Computed values

Crystal & Space group & Case & Method & Remark & ΔH_f [eV per atom] \\
\hline
ordered NiGaS2Br1.5Cl0.5 & - & two-dimensional structure & LDA & doubtful: it includes the strain energy of another functional's geometry & -0.68 \\
ordered PbS0.5Se0.5 & #166 & - & LDA & doubtful: it includes the strain energy of another functional's geometry & -0.53 \\
ordered SnSe0.75S1.25 & #8 & - & PBE+D3(BJ) & - & -0.48 \\
Ba4BiAs & #63 & - & rev-vdW-DF2 & - & -0.84 \\
SbNbS4 & #10 & - & SevenNet-0 (machine-learned potential) & doubtful: it includes the strain energy of another functional's geometry & -0.55 \\
PdNb2S6 & #12 & two-dimensional structure, 1 layer & MACE-MPA-0 (machine-learned potential) & doubtful: it includes the strain energy of another functional's geometry & -0.80 \\
TiNb2TaAl8 & #8 & - & PBEsol & - & -0.34 \\
SnBiSbTe4 & #160 & two-dimensional structure, 1 layer & LDA & - & -0.13 \\